Calculated properties

antipolar orthorhombic (Pbca) ZrO2 with Ba on 6.25% of the cation sites and compensating vacancies on 3.12% of the O sites (clamped to the polar phase's (001) plane at +2% biaxial strain, in its own lowest orientation, one quasi-random Zr30Ba2O62 cell) was studied in r²SCAN+rVV10, where its Ba effective coordination number equals 7.1, its average bond length of Ba equals 2.656 Å, its Zr effective coordination number equals 6.5, its average bond length of Zr equals 2.149 Å, its O effective coordination number equals 3.2 and its average bond length of O equals 2.148 Å.